First-principles data

* Zr3Ti3Ge2Si in P-62m: hybrid DFT (HSE06) volume 17.8 Å3/atom
* Cu$_{2}$GaInO$_{4}$ in Pnnm, No. 58: PET-MAD-S 1.6+D3(BJ) (machine-learned potential) Hill shear modulus 50.43 GPa, Young's modulus (Voigt–Reuss–Hill average) 136.4 GPa, isotropic Poisson ratio (VRH) 0.352, polycrystalline longitudinal sound velocity 5.855 km s⁻¹, v$_{t}$ (polycrystal) 2.796 km s⁻¹, Θ$_{D}$ (elastic) 407.9 K
* CaLaCu4 in Imm2: HISS volume 20.2 Å3/atom
* Au$_{2}$InY$_{3}$ in P4/mmm, No. 123: WC elastic tensor component C$_{33}$ 107.5 GPa, elastic tensor component C$_{44}$ 45.71 GPa, isotropic Poisson ratio (VRH) 0.331, polycrystalline longitudinal sound velocity 3.767 km s⁻¹, v$_{t}$ (polycrystal) 1.894 km s⁻¹, Θ$_{D}$ (elastic) 221.8 K
* SrPd2As2 in Fmmm: DFT (LDA) volume 18.9 Å3/atom
* Ga$_{2}$ZnZr in P4/mmm, No. 123: DFT (PBEsol) elastic tensor component C$_{13}$ 67.17 GPa, elastic tensor component C$_{33}$ 219.0 GPa, elastic tensor component C$_{44}$ 70.45 GPa, ħω_p (directional average) 5.982 eV, in-plane Drude plasma frequency 5.899 eV, intraband plasma energy for polarisation parallel to the c axis 6.146 eV
* CSiSn in P$\bar{3}$m1, No. 164, uniaxial [1$\bar{1}$00] strain of +1.5%: DFT (r2SCAN) electronic density of states near the Fermi level (within about 0.2 eV) 0.074 states/eV per atom, strain energy 2.322 meV atom⁻¹, tension-positive uniaxial stress 2.817 GPa
* GaLa$_{3}$Pb$_{2}$ in P$\bar{3}$m1, No. 164: hybrid DFT (HSE06) frequency of the lowest Γ-point optical mode (negative values denote imaginary frequencies) 38.79 cm⁻¹